Computed values

Compound; Symmetry; System; Functional; Remark; Result; measured
Zr2NiSi3; Fmmm, #69; scandium atom occupying a zirconium lattice site (next to 2 Ni and 10 Si), 1/8 substitution; DFT (r2SCAN); -; density of states within about 0.4 eV of the Fermi level 0.293 states/eV per atom; -
Ba2Zn3In4Sn; P-4m2, #115; neutral zinc vacancy (5-fold site), 30 atoms per supercell; DFT (PBEsol); -; density of states within about 0.4 eV of the Fermi level 0.423 states/eV per atom; -
MoVSe4; Pmma, #51; neutral selenium-on-vanadium antisite defect, 24 atoms per supercell; DFT (LDA); -; "density of states within about 0.4 eV of the Fermi level 0.553 states/eV per atom; largest spin moment on one atom 0.002 μB"; -
Ba2Ti2O5; P4/mmm, #123; -; HSEsol; -; density of states within about 0.4 eV of the Fermi level 0.284 states/eV per atom; -
Pt4NiCu11; Fmmm, #69; -; r2SCAN+SOC; -; density of states within about 0.4 eV of the Fermi level 0.614 states/eV per atom; -
VMnFeAl; F-43m, #216; germanium atom occupying an aluminum lattice site, 1/8 substitution; DFT (PBEsol); -; "density of states within about 0.4 eV of the Fermi level 0.786 states/eV per atom; spin polarisation near the Fermi level -49.85 %; net spin moment of the cell 6.536 μB; largest spin moment on one atom 0.711 μB"; -
Ba6O5F; C2/m, #12; -; r2SCAN+SOC; -; density of states within about 0.4 eV of the Fermi level 0.182 states/eV per atom; -
Ba3Ir4Ge4; I-42m, #121; cobalt atom occupying an iridium lattice site, 1/12 substitution; DFT (PBEsol); -; density of states within about 0.4 eV of the Fermi level 0.544 states/eV per atom; -
Ti3CrCN3; R3m, #160; tin atom occupying a titanium lattice site (site 1 of 3), doped with 16.7% tin; WC; -; "density of states within about 0.4 eV of the Fermi level 0.315 states/eV per atom; spin polarisation near the Fermi level 0.88 %; net spin moment of the cell 4.472 μB; largest spin moment on one atom 2.290 μB"; -
Mg4Ta3TiN8; R-3m, #166; neutral magnesium vacancy (site 1 of 2), 32 atoms per supercell; hybrid DFT (HSE06); -; density of states within about 0.4 eV of the Fermi level 0.188 states/eV per atom; -
V5Pd; C2/m, #12; chromium atom occupying a vanadium lattice site (site 2 of 3), 1/20 substitution; DFT (PBEsol); -; density of states within about 0.4 eV of the Fermi level 1.020 states/eV per atom; -
Mg4YAu5; P4/mmm, #123; aluminum atom occupying a magnesium lattice site (next to 8 Au and 6 Mg), 1/16 substitution; DFT (PBEsol); -; density of states within about 0.4 eV of the Fermi level 0.380 states/eV per atom; -
MgIr4Zn2Ga; P4/mmm, #123; neutral gallium-on-zinc antisite defect (site 2 of 2), 32 atoms per supercell; HSEsol; -; density of states within about 0.4 eV of the Fermi level 0.259 states/eV per atom; -
La5GaAl2; I4/mcm, #140; indium atom occupying an aluminum lattice site, 1/8 substitution; DFT (PBEsol); -; density of states within about 0.4 eV of the Fermi level 1.072 states/eV per atom; -
NbWV2S8; Pmm2; neutral S vacancy (next to 2 Nb and 1 V), 24-atom cell; vdW-DF-cx; -; "density of states within about 0.4 eV of the Fermi level 0.496 states/eV per atom; net spin moment of the cell 0.001 μB; largest spin moment on one atom 0.001 μB"; -
Hf4SiC2; P21/m, #11; neutral hafnium vacancy (16-fold site), 28 atoms per supercell; DFT (PBEsol); -; density of states within about 0.4 eV of the Fermi level 0.443 states/eV per atom; -
LaIr2GeP; Cmme, #67; silicon atom occupying a germanium lattice site, 1/6 substitution; r2SCAN+rVV10+SOC; -; density of states within about 0.4 eV of the Fermi level 0.491 states/eV per atom; -
Ba5Bi2P; P-1, #2; antimony atom occupying a bismuth lattice site, 1/8 substitution; DFT (PBEsol); -; density of states within about 0.4 eV of the Fermi level 0.618 states/eV per atom; -
Zn3Al; I4/mmm, #139; neutral zinc vacancy (site 1 of 2), 32 atoms per supercell; BEEF-vdW; -; density of states within about 0.4 eV of the Fermi level 0.320 states/eV per atom; -
Hf4ZrS8Te2; P3m1, #156; neutral tellurium vacancy (next to 3 Zr), 45 atoms per supercell; HSE06+D3(BJ); -; density of states within about 0.4 eV of the Fermi level 0.239 states/eV per atom; -
HfMoSi4; P4/mmm, #123; neutral molybdenum vacancy, 24 atoms per supercell; BEEF-vdW; -; density of states within about 0.4 eV of the Fermi level 0.390 states/eV per atom; -
ZrTiSe2Te2; -; sheet; HISS; -; density of states within about 0.4 eV of the Fermi level 0.155 states/eV per atom; -
IrO2; P42/mnm, #136; calcium atom occupying an iridium lattice site, 1/8 substitution; DFT (PBEsol); -; density of states within about 0.4 eV of the Fermi level 0.527 states/eV per atom; -
La2Rh3AuSb4; P-4m2, #115; neutral rhodium-on-antimony antisite defect (site 3 of 3), 30 atoms per supercell; vdW-DF2; -; density of states within about 0.4 eV of the Fermi level 0.619 states/eV per atom; -
YMn2Si2; I4/mmm, #139; -; optB86b-vdW+SOC; -; "density of states within about 0.4 eV of the Fermi level 0.632 states/eV per atom; largest spin moment on one atom 1.747 μB; largest orbital moment on one atom, in size 0.030 μB"; ordered moment 2.4 μB (for Mn)
GaAlAs2; Cm; neutral Al vacancy, 40-atom cell; MGGAC; -; density of states within about 0.4 eV of the Fermi level 0.374 states/eV per atom; -
EuGa4; I4/mmm, #139; neutral gallium-on-europium antisite defect, 25 atoms per supercell; hybrid DFT (HSE06); doubtful; density of states within about 0.4 eV of the Fermi level 0.194 states/eV per atom; -
CuTi2Te4; I41/amd, #141; -; DFT (PBEsol); -; "density of states within about 0.4 eV of the Fermi level 0.657 states/eV per atom; spin polarisation near the Fermi level 15.32 %; largest spin moment on one atom 0.221 μB"; -
Zr5Pb3; P63/mcm, #193; titanium atom occupying a zirconium lattice site (8-fold site), 1/20 substitution; DFT (r2SCAN); -; density of states within about 0.4 eV of the Fermi level 0.657 states/eV per atom; -
Ru2CoCu2Al5; P4mm; -; DFT (r2SCAN); -; "density of states within about 0.4 eV of the Fermi level 0.384 states/eV per atom; spin polarisation near the Fermi level 0.48 %; largest spin moment on one atom 0.673 μB"; -
Fe3Co4Ge; P4/mmm, #123; copper atom occupying a cobalt lattice site, 1/16 substitution; DFT (PBEsol); -; "density of states within about 0.4 eV of the Fermi level 0.860 states/eV per atom; spin polarisation near the Fermi level -54.87 %; net spin moment of the cell 55.1 μB; largest spin moment on one atom 2.810 μB"; -
Nb2MoSe2Te4; P3m1, #156; -; r2SCAN+SOC; -; density of states within about 0.4 eV of the Fermi level 0.592 states/eV per atom; -